DFT results

MgB2GeO6 (R-3, rhombohedral); HSE06; calculated minimum vertical band gap: 6.835 eV; median optical excitation energy: 14.43 eV